{"formula": "Ge2SeTe (010) surface", "sg": "Cm", "case": "slab thickness = 8.1 Å", "xc": "WC", "remark": "doubtful: it includes the strain energy of another functional's geometry", "surface energy per unit area [J/m^2]": 0.42}